DFT results

- LuFeTeO6 (space group P-31c): r²SCAN+U E_above_hull 4 meV atom⁻¹, density 6.93 g cm⁻³, SOC-corrected formation energy -2.163 eV per atom
- Sc2IrSi2 (scandium iridium silicide) (space group P4/mbm, #127): r2SCAN avg. Im ε_inter for λ from 800 to 2500 nm 18
- Ti4Mo2Ge3C3 (space group C2/c): r2SCAN Drude plasma frequency 3.45 eV, vF,rms 3.55 ×10⁵ m/s, resistivity–mean free path product (ρλ) 16.0 ×10⁻¹⁶ Ω m², plasma frequency along the direction where it is lowest 2.19 eV, largest principal plasma frequency 4.08 eV, resistivity–mean free path product along the best axis 11.5 ×10⁻¹⁶ Ω m²
- Cs4US8C8N8 (space group P4/n, #85): r²SCAN+rVV10 Bader volume averaged over Cs sites 38.5 Å3, Bader volume averaged over U sites 16.5 Å3, Bader volume averaged over C sites 11.4 Å3, Bader volume averaged over N sites 18.2 Å3, Bader volume averaged over S sites 32.7 Å3
- PaNp5S6 (protactinium neptunium sulfide) (space group C2/m, #12): HSE06 theoretical band gap 0.00 eV
- KBiCu2S3 (potassium bismuth copper sulfide) (space group P-1, #2): r2SCAN volume per atom 22.4 Å³ per atom
- Mg3Zr2 (space group R-3m): r2SCAN Drude plasma frequency 3.51 eV, vF,rms 4.55 ×10⁵ m/s, resistivity–mean free path product (ρλ) 20.2 ×10⁻¹⁶ Ω m², plasma frequency along the direction where it is lowest 2.90 eV, largest principal plasma frequency 3.77 eV, resistivity–mean free path product along the best axis 17.3 ×10⁻¹⁶ Ω m²
- Na2NdDyS4 (sodium neodymium dysprosium sulfide) (space group P2/m, #10): r²SCAN shifted to the HSE06 gap refractive index along c* at a wavelength of 589 nm 2.24, refractive index nb at 589 nm 2.39, refractive index n along [100] at λ = 589 nm 2.40
- Rb2In2SnO6 (space group C2/m): r2SCAN number of 5s electrons per tin atom in filled states 0.7, mean energy of the filled tin 5s states measured from the valence band edge -5.49 eV, number of 5p electrons per tin atom in filled states 0.9, mean energy of the filled tin 5p states measured from the valence band edge -2.93 eV, number of 2p electrons per oxygen atom in filled states 5.0, mean energy of the filled oxygen 2p states measured from the valence band edge -1.55 eV
- La2Pd4SnGe3 (lanthanum palladium tin germanide) (space group P-4m2, #115): r2SCAN La 5d partial density of states at the Fermi level per eV per La atom 0.86, La 4f partial density of states at the Fermi level per eV per La atom 0.11, Pd 4d partial density of states at the Fermi level per eV per Pd atom 0.33, Sn 5s partial density of states at the Fermi level per eV per Sn atom 0.084, Sn 5p partial density of states at the Fermi level per eV per Sn atom 0.39, Ge 4s partial density of states at the Fermi level per eV per Ge atom 0.061
- Au5GaAl (space group Imma): r2SCAN electric field gradient Vzz at Ga 10.8 ×10²¹ V/m², η of the EFG at Ga 0.45, size of the Ga NMR quadrupolar coupling CQ 44.5 MHz, highest ν_NQR(Ga) 23.0 MHz, electric field gradient Vzz at Al -0.74 ×10²¹ V/m², η of the EFG at Al 0.52
- Pd4Cu3Si (palladium copper silicide) (space group I4/mmm, #139): r2SCAN Bader volume averaged over Pd sites 15.4 Å3, Bader volume averaged over Cu sites 10.8 Å3, Bader volume averaged over Si sites 11.2 Å3